Crystal & Case & Theory & Remark & Result \\
\hline
(110) surface of niobium carrying 3.3 Cl per nm² on the terrace & etch step *NbO + *Cl → NbOCl(g) (the Nb is an adatom, and takes Cl from the terrace), 1.23 nm^2 surface supercell & transition-state theory on rev-vdW-DF2//r2SCAN+rVV10 & not checked against measurements; its electronic state is in doubt; the products lie above the transition state & log10 of the rate coefficient for barrier crossing in s⁻¹ at 25 °C 4.8; log10 of the rate coefficient for barrier crossing in s⁻¹ at 250 °C 8.3; log10 of the rate coefficient for barrier crossing in s⁻¹ at 600 °C 10.1 \\
CH3NH* dissociation to CH2NH* + H* at the (10-11) surface of ruthenium & - & rev-vdW-DF2 & this method missed its lab check & reaction barrier measured from the adsorbed reactant 0.53 eV \\
GaN capped with SiO2 on its polar surfaces & Ga atom (bonded to 3 O at 1.80 to 1.83 Å and 1 N at 1.98 Å; 1.2 Å into the amorphous SiO2 from the interface at the N face (000-1) of GaN) in a stack & HSE06 ΔSCF & atoms' shifts narrowly missed their lab check; one small model of the interface; includes this model's interface dipole & Ga 2p core-level shift with respect to the mean binding energy in the GaN interior 0.21 eV \\
gaseous Ta(CF3)Cl4⁺ & doublet, cation of: tetrachloro(trifluoromethyl)tantalum & ωB97X-D3(BJ) & - & Ta Hirshfeld charge 0.68 e; Hirshfeld (stockholder) charge of the trifluoromethyl moiety 0.15 e; q_Hirshfeld per Cl atom 0.04 e; Hirshfeld spin population on the Ta atom 0.08; Hirshfeld spin population on the CF3 ligand 0.81; Hirshfeld spin population per Cl atom 0.03 \\